Calculations on monoclinic Y3NiTe in C2/m, #12 with r2SCAN+rVV10 yield a 5p orbital population per Te atom (occupied states) of 4.5 and an E_F-referenced center of mass of the occupied Te 5p partial DOS of -4.12 eV.
Calculations on cubic Y12Cu6Bi in Im-3, #204 with DFT-r2SCAN yield a nearest-neighbour Cu–Cu distance of 2.41 Å, a distance between the nearest yttrium and copper atoms of 2.70 Å and a distance between the nearest yttrium and bismuth atoms of 3.57 Å.
Calculations on tetragonal Ba2PtSe in P4/mmm, #123 with r2SCAN+rVV10 yield a m_e* in the ab plane of 0.23 m_e and a m_e*[001] of 5.5 m_e.
Calculations on β-zirconium diiodide with r2SCAN+rVV10 shifted to the HSE06 gap yield a calculated onset–gap separation (E_onset − E_gap) of 0.16 eV, a direct absorption onset at α = 10 μm⁻¹ of 0.97 eV, a direct-transition absorption coefficient α(589 nm) of 15 per μm and an ideal solar cell efficiency for a 0.5 μm thick absorber with direct absorption only of 19.8 %.